First-principles data

Crystal & System & Theory & Remark & Log10 of the net rate per site in s⁻¹, ignoring competing reactions (150 °C) & Log10 of the net rate per site in s⁻¹, ignoring competing reactions (250 °C) & Log10 of the net rate per site in s⁻¹, ignoring competing reactions (350 °C) \\
\hline
methylated amorphous SiO2 (a model of SiOCH), with 2.8 Si-CH3 and 1.4 OH per nm² & reaction Ru(PhEt)(Et-chd) → Ru(PhEt)* + Et-chd (Ru(PhEt)(Et-chd) = (1-ethyl-1,4-cyclohexadiene)(ethylbenzene)ruthenium) at a full inhibitor layer of bis(dimethylamino)dimethylsilane (bound by SiMe2(NMe2)2 + H* → SiC4H12N* + C2H7N; 0.7 per nm²), 1.45 nm² cell, gas at 10 Pa & transition-state theory on ωB97M-V//r2SCAN+rVV10 & not checked against measurements; a spectator ligand has slipped on or left its metal; no saddle was found; one patch of a glass that a learned potential made; the products lie above the transition state; the slab may have a lower form; with estimated vibrations & -32.3 & -25.3 & -20.6 \\
a-HfO$_2$ (6.7 OH/nm²) & reaction O-[C2H6ClSi]* + Hf(NMe2)4 → O-Hf(NMe2)3* + [C2H6ClSi]NMe2 (Hf(NMe2)4 = tetrakis(dimethylamido)hafnium) at a full inhibitor layer of dichlorodimethylsilane (bound by SiMe2Cl2 + H* → SiC2H6Cl* + HCl; 3.3 per nm²), less one molecule per cell,, 1.19 nm² slab cell, gas phase at 10 Pa & transition-state theory on HSE06-D3(BJ)//r2SCAN+rVV10 & not checked against measurements; an unconfirmed saddle; one patch of a glass that a learned potential made; with estimated vibrations & -20.4 & -17.8 & -16.0 \\